Computed values

antipolar orthorhombic (Pbca) HfO2 with Lu on 12.5% of the cation sites and Ta on 12.5% of the cation sites, stress-free, one quasi-random Hf24Lu4Ta4O64 cell / GGA-PBEsol (remark: not checked against measurements) / smallest pseudocubic lattice constant 4.997 Å / bpc (apc ≤ bpc ≤ cpc) 5.056 Å / pseudocubic long-axis length 5.219 Å
Ti:HfO2 in the non-polar Pbcn phase, 6.25% Ti on cation sites, fully relaxed, single Hf30Ti2O64 SQS / GGA-PBEsol (remark: not checked against measurements) / smallest pseudocubic lattice constant 4.885 Å / bpc (apc ≤ bpc ≤ cpc) 5.177 Å / pseudocubic long-axis length 5.699 Å
Hf0.5Zr0.5O2 with the monoclinic P21/c structure, La acceptors on 6.25% of the cation sublattice, O-site vacancies (1.56%) providing charge compensation, epitaxially strained to the (111) plane of the polar phase at 0% biaxial strain, in its own lowest-energy orientation, single Hf15Zr15La2O63 SQS / GGA-PBEsol (remark: not checked against measurements; the monoclinic phase is strongly distorted) / smallest pseudocubic lattice constant 4.940 Å / bpc (apc ≤ bpc ≤ cpc) 5.087 Å / pseudocubic long-axis length 5.294 Å
polar orthorhombic (Pca21) Hf0.5Zr0.5O2 with Gd on 6.25% of the cation sites and compensating vacancies on 1.56% of the O sites, clamped to the polar phase's (001) plane at -2% biaxial strain, in its own lowest orientation, one quasi-random Hf15Zr15Gd2O63 cell / DFT-LDA (remark: not checked against measurements) / smallest pseudocubic lattice constant 4.915 Å / bpc (apc ≤ bpc ≤ cpc) 5.109 Å / pseudocubic long-axis length 5.236 Å
antipolar Pbca-ZrO2 with 12.5% of the host cations replaced by scandium and 12.5% by niobium, fully relaxed, single Zr24Sc4Nb4O64 SQS / DFT-LDA (remark: not checked against measurements) / smallest pseudocubic lattice constant 4.951 Å / bpc (apc ≤ bpc ≤ cpc) 5.005 Å / pseudocubic long-axis length 5.180 Å
vacancy-compensated Sm-doped Hf0.5Zr0.5O2 in the antipolar Pbca structure, 6.25% Sm on cation sites, 1.56% V_O on O sites, fully relaxed, single Hf15Zr15Sm2O63 SQS / DFT-LDA (remark: not checked against measurements) / smallest pseudocubic lattice constant 4.990 Å / bpc (apc ≤ bpc ≤ cpc) 5.049 Å / pseudocubic long-axis length 5.212 Å
tetragonal (P42/nmc) ZrO2 with La on 6.25% of the cation sites and compensating vacancies on 1.56% of the O sites, clamped to the polar phase's (001) plane at -2% biaxial strain, in its own lowest orientation, one quasi-random Zr30La2O63 cell / r2SCAN+rVV10 (remark: not checked against measurements) / smallest pseudocubic lattice constant 4.985 Å / bpc (apc ≤ bpc ≤ cpc) 5.194 Å / pseudocubic long-axis length 5.255 Å
monoclinic HfO2 of space group P21/c doped with Al at a 6.25% cation-site fraction and F at a 3.12% anion-site fraction, fully relaxed, single Hf30Al2O62F2 SQS / r²SCAN (remark: not checked against measurements) / smallest pseudocubic lattice constant 5.104 Å / bpc (apc ≤ bpc ≤ cpc) 5.133 Å / pseudocubic long-axis length 5.310 Å